formula; space group; case; theory; remark; segregation energy per Mo atom from the bulk to the relaxed fracture surface (negative for an embrittler) [eV]; change in relaxed work of separation ΔW_sep/W_sep,0 relative to the pure crystal [%]
Co; P6_3/mmc, hexagonal; cleavage along a (0001) plane doped with Mo at Co sites, molybdenum sheet concentration 4.78/nm², equivalent to 1 in every 4 primitive planar cells, neutral supercell, split at an interlayer distance of 1.98 Å; DFT (PBEsol); this method missed its lab check; 0.15; 2.2